Simulation summary

1. (001) silicon with HfO₂ over an interlayer of SiO₂, Si atom (bonded to 1 P at 2.27 Å and 3 Si at 2.32 to 2.35 Å; bonded to the added P; 2.0 Å into the Si from the Si/SiO2 interface at the channel's upper face) at a Si dangling bond (backed by two Si and one O) with P in place of the Si (charge 0; 0.5 Å into the Si from the Si/SiO2 interface at the channel's upper face) in a stack: PBEsol ΔSCF on HSE06 geometries (remark: atoms' shifts narrowly missed their lab check; one small model of the interface; the frozen core made Si's shifts 12% too large in test molecules) Si 2p binding energy minus its mean over interior atoms of the silicon without the defect -0.11 eV, initial-state (IS) core-level shift ΔE_IS of Si 2p, with the mean binding energy inside the defect-free silicon taken as zero -0.23 eV, Si 2p BE shift due to core-hole screening, relative to the mean line inside the Si in the absence of the defect 0.12 eV